Simulation summary

When the gas-phase reaction Si(CH3)3(N(C(CH3)(NCH3))(CH3)) → Si(CH3)3(NC(CH3)(NCH3)) + CH3 is calculated with RPBE//PBE0-D3(BJ) (remark: not checked against measurements; a species has a lower, rearranged form), the molar reaction enthalpy at 298 K is 270.8 kJ/mol. When a substitutional carbon impurity at the indium site in zincblende indium phosphide (F-43m, cubic) is calculated with DD-RSH-CAM (remark: this method missed its lab check on levels), the ZPL position for hole capture by a center of charge 0 is 1.07 eV.